Calculated properties

## Sr5O4 in I4/m
r²SCAN results
E_form: -2.55 eV atom⁻¹

## Cd3CuRb4F12 in I4/mmm
r²SCAN results
E_form: -2.61 eV atom⁻¹

## BSeF in Pm
r²SCAN+rVV10 results
E_form: -1.42 eV atom⁻¹

## Pt2ZnIn in I4/mmm
r²SCAN results
E_form: -0.54 eV atom⁻¹

## Zn4Ag4Mg in I4/mmm
r²SCAN results
E_form: -0.06 eV atom⁻¹

## Zn5Fe4 in I4/mmm
r²SCAN results
E_form: -0.01 eV atom⁻¹

## Ga2ZnZr in P4/mmm
r²SCAN results
E_form: -0.53 eV atom⁻¹

## AlFe6B2 in Immm
r²SCAN results
E_form: -0.15 eV atom⁻¹